According to HSE06+D3, HfSSe (Cm) has a unit-cell parameter a of 13.96 Å, a b-axis length of 3.678 Å, a lattice constant c of 14.15 Å, a density ρ of 6.619 g/cm3, a mean NN distance of 2.571 Å and an angle β between the conventional lattice vectors a and c of 91.19 °. At the rVV10 level, CaFAt (P4/nmm) shows an electron effective mass m* of 0.22 mₑ. At the AK13 level, tetragonal KNbO$_3$ shows a calculated maximum bandgap in the neighbourhood of the Fermi energy of 2.023 eV and a calculated HOMO-LUMO energy gap ΔE$_{HL}$ of 2.023 eV. According to DFT-HSE06, the (11$\bar{2}$0) surface of Co$_3$Ni$_2$Ag (P$\bar{6}$m2) (3.8 Å film) (remark: doubtful: it includes the strain energy of another functional's geometry) has an E$_{surf}$ of 1.31 J/m^2. At the DFT-r2SCAN level, LaY$_3$Co$_2$In$_2$ (Cm) shows a formation energy per atom of -0.26 eV atom⁻¹. According to DFT-PBEsol, the Zn$_{Pd}$ defect in PdSn$_5$ (Fmmm) (1 in 4) (remark: doubtful) has an energy of substitution of 1.31 eV. At the DFT-r2SCAN level, the (010) surface of Zr$_2$ZnSi (Amm2) (5.7 Å film) shows a N(E) within ~0.2 eV of E$_F$ of 0.942 states/eV per atom. According to DFT-HSE06, the Sn$_{Te}$ (q = 0) defect (site 1 of 3) in Pb$_5$SnSe$_3$Te$_3$ (Cm) (36-atom cell) (remark: doubtful) has a calculated maximum bandgap in the neighbourhood of the Fermi energy of 0.354 eV. According to DFT-r2SCAN, the N$_{O}$ defect (site 4 of 4) in Na$_4$CoO$_4$ (P$\bar{1}$) (1 in 16) (remark: not the ground state; doubtful: two programs disagree under PBEsol) has a net spin magnetization integrated over the cell of 19 μB. At the DFT (LDA) level, a neutral C interstitial in AgGa7 (Fm-3m) (32-atom cell) shows a N(E) within ~0.4 eV of E$_F$ of 0.393 states/eV per atom. According to SOGGA, the (10$\bar{1}$0) surface of Au$_7$In$_6$Sb$_2$ (P$\bar{3}$m1) (7.9 Å film) has a N(E) within ~0.2 eV of E$_F$ of 0.317 states/eV per atom. At the PET-MAD-S 1.6 (machine-learned potential) level, V$_2$Ru$_2$Ga (Cmcm) shows a formation energy per atom of -0.40 eV atom⁻¹. At the optB88-vdW level, the Ag$_{Nb}$ defect in Nb$_3$S$_4$ (P6$_3$/m) (1 in 12) shows a N(E) within ~0.4 eV of E$_F$ of 0.415 states/eV per atom. At the DFT-PBEsol level, the (101) surface of Lu$_2$BiO$_2$ (I4/mmm) (7.2 Å film) shows a N(E) within ~0.2 eV of E$_F$ of 0.206 states/eV per atom. According to WC, Li$_2$MgNi$_3$H$_9$ (P$\bar{3}$m1) (remark: doubtful: it includes the strain energy of another functional's geometry) has a formation energy per atom of -0.31 eV atom⁻¹. At the DFT-HSE06 level, Ru$_6$CuIr$_2$Co$_6$ (Cm) (remark: not the ground state; doubtful: it includes the strain energy of another functional's geometry) shows an energy of mixing ΔE$_{mix}$ (reference states: Ru$_2$IrCo$_2$ and Ru$_2$CuCo$_2$, both in space group R3m) of -1.556 meV per atom.